Simulation summary

DFT-r2SCAN gives InYLi2SeS3 (Pm) (remark: without LO-TO splitting) a top optical phonon of 307 cm⁻¹. SevenNet-0 (machine-learned potential) predicts that nickel digermanide (Pnnm) has a shear modulus (Hill average) of 22.08 GPa, a Young's modulus (Hill average) of 62.21 GPa, a highest zone-centre vibration of the computed cell of 260.5 cm⁻¹, a Poisson's ratio (Hill average) of 0.409, a longitudinal speed of sound in a polycrystal of 4.508 km/s and a transverse speed of sound in a polycrystal of 1.770 km/s.